Computed values

| formula | case | method | remark | log10 of the uptake rate ratio of Si3N4 to SiO2 at 250 °C | log10 of the uptake rate ratio of Si3N4 to SiO2 at 350 °C |
|---|---|---|---|---|---|
| a-Si3N4 (4.3 NH2/nm², 4.3 NH/nm²) vs. a-SiO2 (4.1 OH/nm²) | initial uptake of (ethylcyclopentadienyl)(pyrrolyl)ruthenium with no inhibitor, 10 Pa precursor partial pressure | transition-state theory on ωB97M-V//r2SCAN+rVV10 (no better than guessing on published processes) | r2SCAN+rVV10 missed its lab check on sticking probabilities; first steps on ideal surfaces, not a film's selectivity; one patch of a glass that a learned potential made; the slab has a lower form; this approach missed its lab check on selectivity; uptake on SiO2 is rough | -9.9 | -8.2 |